First-principles data

| crystal | space group | case | theory | remark | result |
|---|---|---|---|---|---|
| (100) CuPdPtHf surface | I-4m2 | 7.9 Å film | hybrid DFT (HSE06) | - | DOS near EF (about ±0.2 eV) 0.649 states/eV per atom |
| MgSrGe | Pnma | - | HISS | - | calculated minimum vertical band gap 0.530 eV |
| PdCsCl3 | Ibam | substitutional gallium on the palladium site, 1 in 8 | hybrid DFT (HSE06) | - | calculated widest DOS gap near the Fermi level EF 1.425 eV; total magnetization of the cell 1 μB; maximum spin magnetic moment on a single atom 0.592 μB |
| FeCoNi2 | Pm | - | MACE-MPA-0 (machine-learned potential) | doubtful: it relaxed to a cell whose proportions differ from the given one's by over 8% | elastic-constant Debye temperature TD 470.7 K |
| schreibersite (NiFe2P) | - | (100) face, 8.9 Å film | PBEsol+DMFT | - | maximum PM-phase persistent d-shell moment 2.657 μB; maximum equal-time d-shell moment 2.815 μB |
| CaMgScIn | F-43m | Cd substituting for Mg, 1 in 8 | DFT (r2SCAN) | - | substitutional energy -0.55 eV |
| V2P | Pnma | Nb substituting for V (13-fold site), 6.25% Nb | DFT-LDA | - | DOS near EF (about ±0.4 eV) 0.827 states/eV per atom |
| Mg2LaZn4 | I4/mmm | - | hybrid DFT (HSE06) | doubtful: it includes the strain energy of another functional's geometry | formation energy -0.24 eV per atom |
| PtTe | - | thin film exposing the (101) face, about 14 Å thick | SOGGA | - | DOS near EF (about ±0.2 eV) 0.112 states/eV per atom |
| Au5La | P6/mmm | substitutional barium on the lanthanum site, 1 in 6 | r²SCAN+SOC | doubtful: it includes the strain energy of another functional's geometry | substitutional energy 0.22 eV |
| ZnCdMgSe2S | C2 | - | DFT (PBEsol) | - | B0 58 GPa |
| AuCu4 | I4/m | - | PET-OMat-S (machine-learned potential) | without LO-TO splitting | highest phonon wavenumber at q = 0 (without LO–TO splitting) 201 cm⁻¹ |
| Si2GeSb3Te9 | Cm | - | rev-vdW-DF2 | - | volume 29.5 Å3/atom |
| NbHfSrBaO6 | F-43m | substitutional fluorine on the oxygen site, 1 in 24 | DFT (PBEsol) | - | DOS near EF (about ±0.4 eV) 0.268 states/eV per atom |
| Zr2FeSi2 | P4/mbm | (100) surface, 9.2 Å film | DFT-LDA | - | work function 3.93 eV |
| Cd3S2Te | Fdd2 | substitutional iodine on the sulfur site (site 3 of 3), 1 in 8 | mBEEF | doubtful: it includes the strain energy of another functional's geometry | substitutional energy 1.39 eV |
| 2H-tantalum(IV) sulfide | - | substitutional hafnium on the tantalum site, 1 in 8 | r²SCAN+D3(BJ) | - | length of lattice vector a 3.346 angstrom; lattice parameter c 12.12 angstrom; doped-site bond distance d_avg, averaged over the 6 nearest neighbours 2.520 angstrom; ΔV_atom/V_atom 1.726 % |
| (110) BiAu2Sr2 surface | Cmmm | 4.5 Å film | hybrid DFT (HSE06) | doubtful | work function 3.19 eV |
| Ga3Co4Fe | P4/mmm | - | MS-B86bl | - | DOS near EF (about ±0.4 eV) 0.382 states/eV per atom; maximum spin magnetic moment on a single atom 2.930 μB |
| ScLuS2Br2 | - | substitutional tellurium on the bromine site (next to 2 Lu) in a sheet, 1 in 12 | DFT (PBEsol) | - | total magnetization of the cell 1 μB; maximum spin magnetic moment on a single atom 0.577 μB |
| Zn2Au4ScMg | R-3m | neutral antisite gold on the zinc sublattice, 32-atom cell, from the pure elements | optB88-vdW | doubtful: it includes the strain energy of another functional's geometry | E_f 0.16 eV |
| SnGe4S2Te3 | Cm | neutral vacancy on the tellurium sublattice (site 3 of 3), 30-atom cell | hybrid DFT (HSE06) | - | calculated widest DOS gap near the Fermi level EF 0.558 eV; calculated E_LUMO − E_HOMO 0.558 eV |
| LuVO4 | - | (001) film, about 8 Å thick (on the ordered crystal's own axes), with S for the outermost O | hybrid DFT (HSE06) | - | calculated bandgap energy 1.93 eV |
| Ni2Co3Ir | P3m1 | - | PET-OMat-S (machine-learned potential) | - | formation energy 0.05 eV per atom |